{"compound": "Ag2Cu3InSn2", "space_group": "Pm", "system": "at 4.5 GPa", "method": "DFT-r2SCAN", "cell parameter a [angstrom]": 5.291, "b lattice parameter [angstrom]": 4.127, "lattice parameter c [angstrom]": 6.340, "mass density [g/cc]": 9.170, "mean distance to the closest neighbouring atom [angstrom]": 2.623, "shortest In–neighbor distance in the first coordination shell [angstrom]": 2.694}
{"compound": "Zr₂SSe₂Te", "space_group": "Cm", "method": "PBE+D3(BJ)", "mass density [g/cc]": 5.547, "mean distance to the closest neighbouring atom [angstrom]": 2.647, "cell parameter a [angstrom]": 13.98, "b lattice parameter [angstrom]": 3.720, "lattice parameter c [angstrom]": 6.477, "angle β between the conventional lattice vectors a and c [deg]": 117.3}
{"compound": "La4InSnGe4", "space_group": "P4/m", "method": "DFT-PBE", "formation enthalpy [eV per atom]": -0.8}
{"compound": "manganese ditelluride", "space_group": "Fd3̄m", "experimental value": "MnTe2 (pyrite, Pa-3): bulk modulus 32.4 GPa", "method": "PET-OMat-S (machine-learned potential)", "compression modulus [GPa]": 16}